| Crystal | Symmetry | System | Theory | Nearest-neighbor distance averaged over all atoms [Å] | z_max − z_min of the slab's atomic positions [Å] | Minimum atomic pair distance r_min [Å] |
|---|---|---|---|---|---|---|
| orthorhombic LaFeAl4(0 0 1) | Pmma, no. 51 | t_film = 13.8 Å | DFT-r2SCAN | 2.558 | 12.21 | 2.305 |
| monoclinic ordered In0.5Ga0.5AlO3(0 0 1) | C2/c, no. 15 | t_film = 10.4 Å | DFT-HSE06 | 1.831 | 9.398 | 1.729 |